| Formula | Symmetry | System | Theory | Remark | Result |
|---|---|---|---|---|---|
| CsAlS2 | No. 15 | -1.5% [010] uniaxial strain | r2SCAN | - | electron band mass 0.34 m_e |
| HfTaNbWSi2 | No. 40 | - | PBEsol | - | average volume per atom 16.0 A^3/atom |
| AlCu5 | No. 10 | - | EAM (force field) | doubtful: it relaxed to a cell whose proportions differ from the given one's by over 8% | lowest zone-center optical phonon frequency (negative if imaginary) 61.09 1/cm |
| Rb2NbCl6 | No. 225 | - | AM05 | - | average volume per atom 29.0 A^3/atom |
| ZrFeC2 | No. 129 | - | OFR2 | doubtful: it includes the strain energy of another functional's geometry | ΔHf -0.42 eV atom⁻¹ |
| Sr2Os4GeP3 | No. 38 | - | r²SCAN+rVV10 | - | near-Fermi-level density of states (DOS, window half-width ≈ 0.2 eV) 0.378 states/eV per atom |
| ZrNbSi2Bi2 | No. 99 | +1.2% [001] uniaxial strain | vdW-DF-cx | - | theoretical E_gap 0.00 eV |
| LaY2RhPd2Al3 | No. 38 | - | PBEsol | - | average volume per atom 19.8 A^3/atom |
| PbBiAsSe5 | No. 2 | - | HSE06 | - | theoretical E_gap 1.54 eV |
| Cu2InAlS2Se2 | No. 1 | at 4.5 GPa | SCAN0 | - | theoretical E_gap 2.86 eV |
| Co3GaC | No. 221 | - | HSEsol+SOC | - | theoretical E_gap 0.00 eV |
| ScRhPtSn | No. 119 | - | PET-OMAD-S (machine-learned potential) | - | stiffness matrix element C44 76.42 GPa; Poisson's ratio (Voigt–Reuss–Hill average) 0.329; polycrystalline longitudinal elastic wave velocity vl 4.565 km s⁻¹; vt (polycrystal) 2.307 km s⁻¹; Debye temperature ΘD from the average sound velocity 302.1 K |
| Ba2LuWO6 | No. 225 | - | OFR2 | - | theoretical E_gap 0.00 eV |
| Mn8Ga | I4/mmm | - | optPBE-vdW | doubtful: it includes the strain energy of another functional's geometry | ΔHf 0.02 eV atom⁻¹ |
| UNiGa | No. 189 | - | HSE06 | doubtful: it relaxed to a cell whose proportions differ from the given one's by over 8% | near-Fermi-level density of states (DOS, window half-width ≈ 0.2 eV) 0.307 states/eV per atom; spin polarization P close to the Fermi level 14.61 %; maximum site-projected spin moment 1.939 Bohr magnetons |
| Y4Cu4Se3STe4 | No. 6 | - | PET-MAD-S 1.6 (machine-learned potential) | - | G_Hill 12.48 GPa; Hill-averaged Young's modulus 32.90 GPa; Poisson's ratio (Voigt–Reuss–Hill average) 0.318; polycrystalline longitudinal elastic wave velocity vl 2.919 km s⁻¹; vt (polycrystal) 1.508 km s⁻¹; Debye temperature ΘD from the average sound velocity 169.1 K |